Calculated properties

Calculations on InMe3 adsorbed on GaN(10-10), with one NH2 on each top Ga and one H on each top N (coverage 1.01 per nm², intact) with RPBE-D3//r²SCAN+rVV10 (remark: not checked against measurements) yield an adsorption energy (negative if bound) of -0.94 eV.
With r²SCAN+rVV10//rev-vdW-DF2, we obtain for RuCl₄ on Ru(0001) with 9.8 preadsorbed O atoms per nm² (1.02 nm² cell) (remark: the same calculation in rev-vdW-DF2 missed its lab check on clean surfaces; may be bound too weakly, as this method favours another spin) an adsorption energy E_ads (negative = bound) of -3.02 eV.
Calculations on SiMe3Cl adsorbed on bare anatase TiO2(001) (coverage 0.78 per nm², intact) with rev-vdW-DF2//r²SCAN+rVV10 (remark: not checked against measurements; the real surface's reconstruction is left out; the surface is metastable, as it has a lower form; at best metastable, as a reacted form is lower in r2SCAN+rVV10) yield an adsorption energy (negative if bound) of -0.58 eV.
Calculations on atomic N on NH₂-functionalized α-cristobalite SiO₂(101) (4.9 NH₂/nm²) (coverage 0.61 per nm²) with r²SCAN+rVV10 (remark: not checked against measurements; the surface is metastable, as it has a lower form; at best metastable, as a reacted form is lower in r2SCAN+rVV10) yield an adsorption energy (negative if bound) of -0.32 eV and an E_ads (vs. ½ N₂) of 4.47 eV.
Calculations on HI on CO/Rh(111) at a precoverage of 9.9 CO/nm² (1.01 nm² cell) with rev-vdW-DF2 (remark: this method missed its lab check on clean surfaces; the layer rearranges into a higher form than its reference, and a lower one may exist) yield an adsorption energy E_ads (negative = bound) of -0.56 eV.
With RPBE//rev-vdW-DF2, we obtain for CH₃CH(CH₃)OH on Mo(110) with 8.0 preadsorbed Cl atoms per nm² (1.12 nm² cell) (remark: the same calculation in rev-vdW-DF2 missed its lab check on clean surfaces; the layer rearranges into a higher form than its reference, and a lower one may exist) an adsorption energy E_ads (negative = bound) of 0.69 eV and a weakening of adsorption relative to the clean surface (positive if weaker) of 0.82 eV.
With optB88-vdW//rev-vdW-DF2, we obtain for a SiBr₂I₂ surface species on tetragonal MoSi₂(110) with Mo and Si in the outermost layer (remark: the same calculation in rev-vdW-DF2 missed its lab check) an adsorption energy E_ads (negative = bound) of -3.00 eV and a ΔEf [HBr(g)/SiH₄(g)/HI(g)/H₂(g) reference] of -5.90 eV.
Calculations on SiH₃CH₃ adsorbed on Si-terminated IrSi(011) (axes b < a < c) precovered with 7.6 Si per nm² (1.57 nm² cell) with rev-vdW-DF2 (remark: this method missed its lab check on clean surfaces) yield an adsorption energy E_ads (negative = bound) of -0.39 eV.
Calculations on MeOH adsorbed on fluorinated α-Al2O3(0001), with 5.1 terminal F and 5.1 bridging F per nm² (coverage 0.73 per nm², intact) with rev-vdW-DF2//r²SCAN+rVV10 (remark: not checked against measurements; a bond of the surface opens) yield an adsorption energy (negative if bound) of -1.42 eV.